Computed values

At the HSE06 on r2SCAN geometries level, an O atom (neighbours Ga at 1.86 Å (which has 5 O), Zn at 2.01 Å (4 O), In at 2.19 Å (6 O), In at 2.52 Å (6 O); 2.33 Å from the defect) at interstitial H (charge 0; as H on metal; nearest metals Zn at 1.8 Å, In at 2.0 Å, In at 2.7 Å, Zn at 2.9 Å and Zn at 3.6 Å) in amorphous In-Ga-Zn-O (In:Ga:Zn = 5:1:3) (remark: a learned potential made the glass; the structure isn't a minimum in HSE06; this form is never the stable one in HSE06) shows a ¹⁷O isotropic hyperfine coupling constant of -28.9 MHz, a ¹⁷O hyperfine principal value (smallest in magnitude) of -12.3 MHz, an intermediate-magnitude ¹⁷O A-tensor principal component of -12.5 MHz and a ¹⁷O hyperfine tensor eigenvalue of greatest magnitude of -61.8 MHz.
At the r²SCAN level, InGaZnO4 (R3m) with Si on 25% of the Zn sites (3.1×10²¹ cm⁻³) (crystal with Ga and Zn in separate layers, periodic array of neutral dopants, at the undoped r2SCAN lattice, no spin-orbit coupling) (remark: not checked against measurements) shows an electron–dopant coupling strength (RMS matrix element × cell volume, Δk = 1.12 Å⁻¹, 2.69 eV from the CB edge) of 13 eV Å³.
According to PBE0-D3(BJ), the gas-phase reaction SnH2Et2 → SnHEt2 + H has a bond dissociation enthalpy (BDE) at 298 K of 305.5 kJ mol⁻¹ and a molar reaction entropy Δ_rS_m at 298 K and 1 bar of 122 J/(mol K).
At the r2SCAN+rVV10 level, tricarbonyl(cycloheptatriene)molybdenum adsorbed on a full inhibitor layer of (dimethylamino)trimethylsilane (bound by SiMe3(NMe2) → SiC5H14N* + ½ H2; 2.0 per nm²), less one molecule per cell, on bare Mo(110) (1.54 nm² cell) (remark: the adsorbed molecule has taken so much charge that it has all but reacted) shows a shortest C–Mo distance between the molecule and the surface (C in the molecule, Mo in the surface) of 2.01 Å, a vertical position of the precursor's Mo atom relative to the topmost non-hydrogen atom of the unperturbed layer, positive above of -2.5 Å and a net Bader charge of the adsorbed molecule of -3.45 e.
According to PW6B95-D3(BJ)//ωB97X-D3(BJ), the gas-phase silylation Sc(MeCp)3 + SiH4 → Sc(MeCp)2(SiH3) + MeCpH (MeCpH: 1-methylcyclopentadiene) (remark: not checked against measurements; the saddle lies below the separated products) has an activation enthalpy at 298 K relative to the separated reactants on the singlet surface of 91.5 kJ mol⁻¹.
At the GGA-PBEsol level, O at the Ir(111)/TiN(111) coincidence interface with N-terminated TiN (one impurity atom per 1.02 nm², near-coincidence match of 16:13 surface cells, in-plane rotation 13.9°, misfit accommodated by straining TiN 0.8% and 0.8%) (remark: the same calculation in r2SCAN missed its lab check; an idealized interface, with no sites tried inside the TiN) shows a Δ(2γ_int) per solute atom in the Rice-Wang model, solute on the TiN fracture surface (negative = embrittling) of 0.11 eV.
According to r2SCAN+rVV10, polar orthorhombic (Pca21) ZrO2 with Si on 6.25% of the cation sites ((001) film at -3% biaxial strain, one quasi-random Zr30Si2O64 cell) has a volume per cation of 32.55 Å³, a mean polar off-site displacement of the anion sublattice from fluorite of 0.284 Å and an average in-plane stress (positive = tensile, negative = compressive) of -10.8 GPa.
According to HSE06 on r2SCAN+rVV10 geometries, P42/nmc ZrO$_2$ containing 3.12 cation% Ca, compensating O vacancies on 1.56% and further uncompensated O vacancies on 1.56% of the O sites (fully relaxed, single Zr$_{31}$CaO$_{62}$ SQS) (remark: not checked against measurements) has an E$_{HOMO}$ − E$_{HOMO}$(polar Pca2_1 phase), anion-aligned of 0.68 eV and an E$_{CBM}$ − E$_{CBM}$(polar Pca21 phase), aligned at the anions of 0.55 eV.